{"formula": "Y6As2P3Te", "sg": "C2/m", "xc": "DFT-r2SCAN", "light transmittance τv of a 10 nm layer [%]": 42, "width of the hyperbolic region [eV]": 0.00, "mean ε2 over 800–2500 nm (interband only, no Drude term)": 0.73}
{"formula": "Bi2ScRhO6", "sg": "P21/c", "xc": "DFT-r2SCAN", "mean Bi Bader volume [Å³]": 16.8, "mean Sc Bader volume [Å³]": 8.2, "mean Rh Bader volume [Å³]": 11.7, "mean O Bader volume [Å³]": 12.0}
{"formula": "Y4N2S3", "sg": "C2/m", "xc": "DFT-r2SCAN", "modulus of rigidity [GPa]": 47.7, "Young modulus [GPa]": 120, "ν": 0.26, "mass density [g cm⁻³]": 4.17, "bulk modulus under hydrostatic loading [GPa]": 83.2, "Ranganathan–Ostoja-Starzewski anisotropy index": 0.44}
{"formula": "Sc2RuSi2", "sg": "P4/mbm", "xc": "DFT-r2SCAN", "E_f [eV/atom]": -0.90}
{"formula": "Y2In5Sn", "sg": "Pbam", "xc": "DFT-r2SCAN", "cell volume per atom [Å³/atom]": 24.8}
{"formula": "Zn2MnN3", "sg": "Cmc21", "xc": "DFT-r2SCAN", "average partial charge on zinc by Bader partitioning [e]": 1.16, "average partial charge on manganese by Bader partitioning [e]": 1.64, "average partial charge on nitrogen by Bader partitioning [e]": -1.32}
{"formula": "Hf2TiPt9", "sg": "P4/mmm", "xc": "DFT-r2SCAN", "absolute value of the nuclear quadrupole coupling constant of titanium [MHz]": 1.49, "highest-frequency Ti NQR line [MHz]": 0.319}
{"formula": "YRh2Ga", "sg": "P4/mmm", "xc": "DFT-r2SCAN", "L*": 79, "a* (CIELAB colour)": -6, "b*": 2, "CIELAB chroma": 7}